Simulation summary

When the Si/amorphous Hf$_{0.7}$Al$_{0.3}$O$_{1.85}$ interface is calculated with DFT-r2SCAN (remark: a learned potential made the glass; this method failed its lab check), the density of the dielectric is 7.587 g cm⁻³ and the ion-clamped dielectric constant of the insulator is 3.760. We ran DFT-r2SCAN on amorphous Si1O0.44N1.04 on Ge (remark: a learned potential made the glass; this method failed its lab check) and found that its density of the dielectric is 2.609 g cm⁻³ and its ion-clamped dielectric constant of the insulator is 3.225. We ran DFT-r2SCAN on the GaN/amorphous Be$_2$La$_2$O$_5$ interface (remark: a learned potential made the glass) and found that its density of the dielectric is 5.302 g cm⁻³ and its ion-clamped dielectric constant of the insulator is 3.806. We ran DFT-r2SCAN on amorphous Al2Zr2O7 on GaN (remark: a learned potential made the glass) and found that its density of the dielectric is 4.207 g cm⁻³ and its ion-clamped dielectric constant of the insulator is 3.596. We ran DFT-r2SCAN on the 4H-SiC/amorphous LaN$_{0.39}$O$_{0.91}$ interface (remark: a learned potential made the glass) and found that its density of the dielectric is 5.761 g cm⁻³ and its ion-clamped dielectric constant of the insulator is 4.998. When the GaN/amorphous Zr$_{0.8}$Sc$_{0.2}$O$_{1.16}$N$_{0.5}$ interface is calculated with DFT-r2SCAN (remark: a learned potential made the glass), the density of the dielectric is 5.097 g cm⁻³ and the ion-clamped dielectric constant of the insulator is 5.527. When the GaN/amorphous Ga$_{0.8}$Al$_{0.2}$O$_{1.5}$ interface is calculated with DFT-r2SCAN (remark: a learned potential made the glass), the density of the dielectric is 4.537 g cm⁻³ and the ion-clamped dielectric constant of the insulator is 3.220. We ran DFT-r2SCAN on the single-layer WSe$_2$/amorphous Hf$_{0.7}$Ti$_{0.3}$O$_{1.45}$N$_{0.36}$ interface (remark: a learned potential made the glass; this method failed its lab check) and found that its density of the dielectric is 7.694 g cm⁻³ and its ion-clamped dielectric constant of the insulator is 5.007. When the AlGaAs$_2$/amorphous Zr$_{0.9}$Hf$_{0.1}$O$_{1.71}$N$_{0.19}$ interface is calculated with DFT-r2SCAN (remark: a learned potential made the glass; this method failed its lab check), the density of the dielectric is 5.566 g cm⁻³ and the ion-clamped dielectric constant of the insulator is 4.765. When the Si/amorphous Ga$_{0.7}$La$_{0.3}$O$_{1.5}$ interface is calculated with DFT-r2SCAN (remark: a learned potential made the glass; this method failed its lab check), the density of the dielectric is 5.318 g cm⁻³ and the ion-clamped dielectric constant of the insulator is 3.570. When amorphous Si2Ta2O9 on monolayer MoTe2 is calculated with DFT-r2SCAN (remark: a learned potential made the glass; this method failed its lab check), the density of the dielectric is 4.570 g cm⁻³ and the ion-clamped dielectric constant of the insulator is 2.940. We ran DFT-r2SCAN on amorphous Si1O1.22N0.52 on Si (remark: a learned potential made the glass; this method failed its lab check) and found that its density of the dielectric is 2.412 g cm⁻³ and its ion-clamped dielectric constant of the insulator is 2.592. When the GaSb/amorphous Si$_{0.8}$Ti$_{0.2}$O$_{1.71}$N$_{0.19}$ interface is calculated with DFT-r2SCAN (remark: a learned potential made the glass; this method failed its lab check), the density of the dielectric is 2.420 g cm⁻³ and the ion-clamped dielectric constant of the insulator is 2.640. We ran DFT-r2SCAN on the 4H-SiC/amorphous Hf$_{0.8}$La$_{0.2}$O$_{1.38}$N$_{0.35}$ interface (remark: a learned potential made the glass) and found that its density of the dielectric is 8.506 g cm⁻³ and its ion-clamped dielectric constant of the insulator is 4.620. When the GaN/amorphous Y$_{0.6}$Nb$_{0.4}$O$_{1.16}$N$_{0.5}$ interface is calculated with DFT-r2SCAN (remark: a learned potential made the glass), the density of the dielectric is 4.975 g cm⁻³ and the ion-clamped dielectric constant of the insulator is 4.936. We ran DFT-r2SCAN on amorphous Zr0.8Ti0.2O1.22N0.52 on GaN (remark: a learned potential made the glass) and found that its density of the dielectric is 5.111 g cm⁻³ and its ion-clamped dielectric constant of the insulator is 5.788.